Calculated properties

An O atom (bonded to 2 In, 1 Ga and 1 Zn; 3.36 Å from the defect) at interstitial H (charge +1; as a hydroxyl; nearest metals Zn at 2.5 Å, Zn at 2.7 Å, Zn at 2.8 Å, In at 2.9 Å and Ga at 3.6 Å) in a-InGaZnO (In:Ga:Zn = 4:2:3) was studied in LAK on r²SCAN geometries (remark: such values missed their lab check; a learned potential made the glass), where its ¹⁷O quadrupole coupling constant (C_Q) equals 1.37 MHz.
Within DFT-r2SCAN, an In atom (bonded to 6 O; 2.61 Å from the defect) at interstitial H (charge -1; as a hydroxyl; nearest metals In at 2.6 Å, Zn at 2.7 Å, In at 2.7 Å, Ga at 3.0 Å and Ga at 3.1 Å) in low-density amorphous structure of InGaZnO₄ at 4.75 grams per cubic centimetre (remark: not checked against measurements; a learned potential made the glass; metals trap two of the electrons, and in HSE06 such forms are almost never as stable as charge +1; without the cell's charged background, about 0.2 eV higher per unit of positive charge; with the core hole its sign may differ) is found to have an In 1s binding energy shift without final-state effects, relative to the In average in the defect-free film of -0.41 eV and a ΔEB(In 1s, initial state) with respect to the same site in the defect-free cell of -0.24 eV.
the reaction CH2OH* → CH2* + OH* on Ru(10-11) was studied in RPBE//rev-vdW-DF2 (remark: not checked against measurements), where its ΔrE for separately adsorbed species equals -1.03 eV.
In-doped layered hexagonal Al₀.₆₇Sc₀.₃₃N (16.7% of cation sites, layers held flat) (stress-free, one quasi-random Al24Sc16In8N48 cell) was studied in DFT-r2SCAN (remark: not checked against measurements), where its energy relative to the wurtzite-type (B4) structure equals 133.3 meV per formula unit.